Calculated properties

Cu2Mg(PO4)2 in P21/c
functional: r²SCAN+U
largest atomic moment: 0.73 μB
magnetisation: 0.00 T
lead of parallel spins over the best other order: -3 meV per magnetic atom

Li<sub>5</sub>Mg<sub>2</sub>Ag<sub>5</sub> in C2/m, (201)-oriented surface
functional: r2SCAN meta-GGA
surface energy: 0.7 J/m²

monoclinic tungstic oxide in P2<sub>1</sub>/c
functional: r²SCAN+U
share of the heat-carrying phonons' scattering that is by four-phonon collisions at 300 K by the Boltzmann equation in r2SCAN+U: 8.5 %

Co3Ir in Pm-3m
functional: r2SCAN meta-GGA
volume: 12 Å³ per atom